Computed values

compound & space group & system & functional & density of states within about 0.2 eV of the Fermi level [states/eV per atom] \\
\hline
TaNbAl6 & C2/m & (010) surface, 3.8 Å film & DFT (PBEsol) & 1.006 \\